laurite (RuS2) / the RPA on formation and cohesion (on r2SCAN's orbitals) / E_coh (RPA): 4.68 eV/atom / RPA formation energy: -0.66 eV/atom; vs experiment: cohesive energy = 4.88 eV per atom, formation enthalpy = -47 kcal/mol (298 K)
K2CoPt2S4 in Fmmm / HSE (remark: the magnetic order is undecided) / total magnetic moment per atom: 0.00 μB/atom
Hf2NbAl(221) surface in Cmcm / r²SCAN / work function Φ: 4.22 eV
KC6O3NH4 in P2_1/c / HSE06+D3 / volume: 10.3 Å3/atom
LuTi2N in Cmmm / r²SCAN / ΔEf: -0.96 eV/atom
ReN2 in P2_1/c / r²SCAN / ΔEf: 0.03 eV/atom
CrSCl in Pmmn / the RPA on the spins' coupling (on r2SCAN+U's orbitals) (remark: too small to rank the orders) / E_AFM − EFM (RPA): 1 meV per magnetic atom
Cd2Ge2AsP3 in C2 / r2SCAN+rVV10 / theoretical direct band gap: 1.01 eV